{"compound": "Cs2GeCl5Br", "space_group": "I4mm", "system": "(100) surface, 14.7 Å film", "method": "DFT-HSE06", "E_surf [J/m²]": 0.09}
{"compound": "ScIrO4", "space_group": "P21/c", "system": "(001) surface, 3.5 Å film", "method": "HISS", "remark": "doubtful: it includes the strain energy of another functional's geometry", "E_surf [J/m²]": 0.85}
{"compound": "hexagonal Mg5Cu", "space_group": "P-62m", "system": "(10-10) surface plane, 9.2 Å film", "method": "DFT-r2SCAN", "E_surf [J/m²]": 0.87}
{"compound": "tetragonal Mg4ZnSe5", "space_group": "I-4m2", "system": "(1 0 0) surface plane, 6.2 Å film", "method": "BLYP", "remark": "doubtful: it includes the strain energy of another functional's geometry", "E_surf [J/m²]": 0.41}
{"compound": "Nb3W2Mo2", "space_group": "R-3m", "system": "(10-11) surface, 7.7 Å film", "method": "HISS", "remark": "doubtful: it includes the strain energy of another functional's geometry", "E_surf [J/m²]": 3.71}
{"compound": "orthorhombic Mg4La2AuAg", "space_group": "Amm2", "system": "(1 1 0) surface plane, 9.9 Å film", "method": "DFT-r2SCAN", "E_surf [J/m²]": 1.13}
{"compound": "tetragonal WPd5Cu4", "space_group": "P4/mmm", "system": "(1 0 1) surface plane, 11.0 Å film", "method": "DFT-PBEsol", "E_surf [J/m²]": 2.13}
{"compound": "Cs2ThI6", "space_group": "P-3m1", "system": "(10-10) surface, 7.2 Å film", "method": "SOGGA", "remark": "doubtful: it includes the strain energy of another functional's geometry", "E_surf [J/m²]": 0.06}
{"compound": "rhombohedral InGaF6", "space_group": "R-3", "system": "(11-20) surface plane, 7.8 Å film", "method": "HISS", "remark": "doubtful: it includes the strain energy of another functional's geometry", "E_surf [J/m²]": 0.79}
{"compound": "cubic Nb3Cr", "space_group": "Fm-3m", "system": "(1 1 0) surface plane, 11.2 Å film", "method": "WC", "remark": "doubtful: it includes the strain energy of another functional's geometry", "E_surf [J/m²]": 2.45}
{"compound": "tetragonal VMn2Al5", "space_group": "I4/mmm", "system": "(1 0 0) surface plane, 5.7 Å film", "method": "DFT-PBEsol", "E_surf [J/m²]": 2.01}
{"compound": "monoclinic InGa4NAs4", "space_group": "Cm", "system": "(0 1 0) surface plane, 5.9 Å film", "method": "DFT-HSE06", "remark": "doubtful: it includes the strain energy of another functional's geometry", "E_surf [J/m²]": 0.56}
{"compound": "MgHgS2", "space_group": "Pna21", "system": "(100) surface, 14.2 Å film", "method": "DFT-PBEsol", "E_surf [J/m²]": 0.39}
{"compound": "tetragonal NaAcPb2S4", "space_group": "I4/mmm", "system": "(1 0 0) surface plane, 8.9 Å film", "method": "r2SCAN+SOC", "remark": "doubtful: it includes the strain energy of another functional's geometry", "E_surf [J/m²]": 0.39}
{"compound": "rhombohedral Ti2Se3", "space_group": "R-3c", "system": "(10-11) surface plane, 10.3 Å film", "method": "PET-OMAD-S (machine-learned potential)", "E_surf [J/m²]": 0.91}
{"compound": "rhombohedral CsPrS2", "space_group": "R-3m", "system": "(11-20) surface plane, 4.2 Å film", "method": "DFT-r2SCAN", "E_surf [J/m²]": 0.37}
{"compound": "orthorhombic VNi3", "space_group": "Pmmn", "system": "(1 0 0) surface plane, 6.1 Å film", "method": "HSE12s", "remark": "doubtful: it includes the strain energy of another functional's geometry", "E_surf [J/m²]": 2.28}
{"compound": "monoclinic PbHfO3", "space_group": "P2_1/m", "system": "(0 1 0) surface plane, 8.6 Å film", "method": "LAK", "remark": "doubtful: it includes the strain energy of another functional's geometry", "E_surf [J/m²]": 0.82}
{"compound": "monoclinic In2Ga2N3As", "space_group": "Cm", "system": "(0 1 0) surface plane, 5.1 Å film", "method": "DFT-r2SCAN", "E_surf [J/m²]": 0.85}
{"compound": "AgSn2As3", "space_group": "Cc", "system": "(010) surface, 6.4 Å film", "method": "HISS", "remark": "doubtful: it includes the strain energy of another functional's geometry", "E_surf [J/m²]": 0.60}
{"compound": "orthorhombic PbClBr", "space_group": "Pnma", "system": "(1 1 0) surface plane, 5.9 Å film", "method": "PET-OMAD-S (machine-learned potential)", "E_surf [J/m²]": 0.15}
{"compound": "orthorhombic CdHgS2", "space_group": "Pna2_1", "system": "(1 0 0) surface plane, 3.6 Å film", "method": "DFT-HSE06", "E_surf [J/m²]": 0.20}
{"compound": "YScO3", "space_group": "R-3", "system": "(10-11) surface, 13.6 Å film", "method": "HSE03+SOC", "remark": "doubtful: it includes the strain energy of another functional's geometry", "E_surf [J/m²]": 1.73}
{"compound": "rhombohedral InGa3AsSb3", "space_group": "R3m", "system": "(11-20) surface plane, 4.3 Å film", "method": "DFT (LDA)", "remark": "doubtful: it includes the strain energy of another functional's geometry", "E_surf [J/m²]": 0.51}